DFT results

BuOH adsorbed on Ru(0001), with a quarter layer of O in hcp hollows (2×2) (molecular adsorption, coverage 0.99 nm⁻²) was studied in vdW-DF2, where its shortest bond from adsorbate O to surface Ru equals 2.36 Å.